Benchmark for Pb3Mg3(TeO6)(PO4)2 (P321)

Band gap. Calculations give 4.65 eV with r²SCANh, 3.91 eV with r2SCAN, 4.75 eV with HSE06, 3.84 eV with r²SCAN+rVV10 and 5.75 eV with DD-r²SCANH with spin-orbit coupling. In the lab it is 4.96 eV (trigonal).

Density. Calculations give 5.82 g/cm³ with r²SCAN+rVV10, 5.74 g/cm³ with r2SCAN and 5.77 g/cm³ with r²SCANh. Experiment gives 5.763 g/cm³ (trigonal, calculated from X-ray cell) and 5.774 g/cm³ (trigonal, polycrystal, calculated from X-ray cell).